First-principles data

optB88-vdW//rev-vdW-DF2 gives chd adsorbed on Ru(0001) precovered with 1.3 dmpd per nm² (1.59 nm² cell, chd: 1,3-cyclohexadiene, dmpd: 2,4-dimethylpentadienyl) (remark: the same calculation in rev-vdW-DF2 missed its lab check on clean surfaces; the clean surface's cell may differ in width) an adsorption energy difference from the bare surface (positive if weaker) of 0.27 eV.
RPBE//rev-vdW-DF2 gives Rh(MeCp)(chd) adsorbed on Rh(111) precovered with 5.7 NH per nm² (1.57 nm² cell, chd: 1,3-cyclohexadiene) (remark: the same calculation in rev-vdW-DF2 missed its lab check on clean surfaces; it binds differently on the clean surface) an adsorption energy difference from the bare surface (positive if weaker) of -0.23 eV.
r2SCAN+rVV10//rev-vdW-DF2 gives MoO₂Br₂ adsorbed on Si-precovered Mo(321) with 5.4 Si atoms per nm² (surface cell area 1.11 nm²) (remark: the same calculation in rev-vdW-DF2 missed its lab check on clean surfaces; it may split as it lands; an adsorbed state may be short-lived) an adsorption energy difference from the bare surface (positive if weaker) of 2.62 eV.
RPBE//rev-vdW-DF2 gives Ir(acac)(CO)2 adsorbed on Ir(211) precovered with 2.2 B per nm² (1.82 nm² cell, acac: acetylacetonate) (remark: the same calculation in rev-vdW-DF2 missed its lab check on clean surfaces; it binds differently on the clean surface) an adsorption energy difference from the bare surface (positive if weaker) of 0.15 eV.
rev-vdW-DF2 predicts that MoO₂Br₂(ads) on Mo₃Si(110) (Si-term., 3.7 N(CH₃)₂/nm² preadsorbed) (surface cell area 1.35 nm²) (remark: this method missed its lab check on clean surfaces; the layer rearranges into a higher form than its reference, and a lower one may exist; it may split as it lands; the search may have missed a lower arrangement of the layer) has an adsorption energy difference from the bare surface (positive if weaker) of 0.75 eV.
RPBE//rev-vdW-DF2 predicts that Co(tmeda)Cl2 adsorbed on Co/Si-terminated CoSi(100) precovered with 6.4 Cl per nm² (1.56 nm² cell, tmeda: tetramethylethylenediamine) (remark: the same calculation in rev-vdW-DF2 missed its lab check on clean surfaces; it binds differently on the clean surface) has an adsorption energy difference from the bare surface (positive if weaker) of 2.34 eV.
r2SCAN+rVV10//rev-vdW-DF2 gives Cu(P(CH3)3)(acac) adsorbed on Al-terminated θ-CuAl2(001) precovered with 8.2 O per nm² (1.83 nm² cell, acac: acetylacetonate) (remark: the same calculation in rev-vdW-DF2 missed its lab check on clean surfaces; the surface itself rearranges; the layer rearranges into a lower form than its reference; it may split as it lands; a bond is so stretched that an adsorbate may be little more than its pieces; the search may have missed a lower arrangement of the layer; it binds differently on the clean surface) an adsorption energy difference from the bare surface (positive if weaker) of -0.41 eV.
rev-vdW-DF2 predicts that SiH2CH3 adsorbed on Si-terminated C54-TiSi2(111) precovered with 1.7 C6H6 per nm² (1.82 nm² cell) (remark: this method missed its lab check on clean surfaces; the clean surface's cell may differ in width) has an adsorption energy difference from the bare surface (positive if weaker) of -0.03 eV.